DFT results

r2SCAN+U+rVV10 predicts that MoF4 in P63/m has an atomic volume of 15.2 Å3/atom. HSE06 gives Ba2K2OTe2 in I4/mmm a calculated band-gap energy of 3.21 eV. r2SCAN predicts that AgAcOSe in P4/nmm has a magnetic moment per atom of 0.00 μB per atom. r2SCAN gives AlCdTh5As3 in Amm2 a modulus of rigidity (G) of 40 GPa and a tensile modulus of 105 GPa. r2SCAN predicts that Al2Co20MnB7 in Fm-3m has an atomic volume of 9.5 Å3/atom. HSE06 predicts that CuAlMo2N4 in R-3m has a calculated minimum direct band gap of 2.00 eV. r2SCAN+rVV10 predicts that Zr3P6O17F8 in P21/m has an E_form of -3.00 eV/atom. the RPA on the bulk modulus (on r2SCAN's orbitals) gives CuMg in Pm-3m a bulk modulus K calculated within the RPA of 72 GPa. r2SCAN+rVV10 gives CuKS in P63/mmc an atomic volume of 21.1 Å3/atom. r2SCAN gives InCr2C in P63/mmc an atomic volume of 13.6 Å3/atom. r2SCAN predicts that La2Si2O7 in C2/m has a density ρ of 5.10 g/cc and an atomization energy per atom of 6.63 eV/atom. As measured, La2Si2O7 (monoclinic, P21/c) has a density of 4.85 g/cm³. r2SCAN gives TaLa2LiO6 in P21/c an atomic volume of 12.9 Å3/atom. r2SCAN predicts that RuHfNa3O6 in R-3c has a compression modulus of 68 GPa. PET-MAD, harmonic, on a structure that the potential relaxed and DFT didn't predicts that HfW2O6 in P21/c has a wavenumber of the lowest-lying q = 0 optical phonon computed with an ML potential (negative for an unstable mode) of 32 cm⁻¹, a MLIP highest zone-center phonon frequency without the non-analytical correction of 777 cm⁻¹, a lowest phonon frequency at cell-doubling wavevectors from a machine-learning potential (negative if imaginary) of 15 cm⁻¹, a largest imaginary phonon frequency from a machine-learning potential (given as negative, 0 if none) of 0 cm⁻¹, a maximum phonon frequency (machine-learning potential) of 789 cm⁻¹ and a ⟨ωph⟩ (ML potential) of 366 cm⁻¹. r2SCAN+rVV10 gives Cr2YAs3 in P63/mcm a maximum local moment m_max of 3.10 μB, a μ0M of 0.61 T, an unsigned degree of spin polarisation at EF of 58 % and a FM stabilisation energy against the most favourable competing order of 23 meV per magnetic atom. PBEsol+DMFT at 600 K with J = 0.65 eV and a fixed double counting, paramagnetic predicts that Al4CoFe3 in P4/mmm (j: 0.65, double counting: fixed, bands: pbesol, kelvin: 600) has a gap in the paramagnetic DMFT spectral function of 0.0 eV, a correlation-induced mass enhancement calculated with DMFT of 2.53, a DMFT-calculated electronic heat capacity coefficient per f.u. of 59.5 mJ/(mol K²), a largest persistent on-site moment along one axis in the paramagnetic DMFT solution of 1.05 μB and a largest equal-time local moment along one axis in DMFT of 1.87 μB.